First-principles data

InSeCl (indium selenochloride) in Pmmn, no. 59
functional: HSE06+D3
theoretical band gap: 1.7 eV

NaCa2Cu3Sb3 in Pmmn
functional: DFT (r2SCAN)
theoretical band gap: 0.0 eV